We ran HSE06 on a (100) film of Rb2AuCuTe2 (about 8 Å thick (on the ordered crystal's own axes)) and found that its share of 193 nm light that the free film absorbs is 12.59 %.